First-principles data

gas-phase dissociative ionization e⁻ + B(OMe)2 → B(OMe)⁺ + OCH3 + 2 e⁻ | CCSD(T)//ωB97X-D3(BJ) (remark: not checked against measurements) | thermochemical reaction threshold ΔE(0 K) 12.60 eV
the gas-phase dissociative ionization e⁻ + HCOCl → ClCO⁺ + H + 2 e⁻ | PBE0-D3(BJ)//ωB97X-D3(BJ) (remark: not checked against measurements) | thermochemical reaction threshold ΔE(0 K) 12.20 eV